Simulation summary

compound; space group; theory; calculated energy band gap [eV]
Ge3Si2C; P3m1; DFT (LDA); 0.00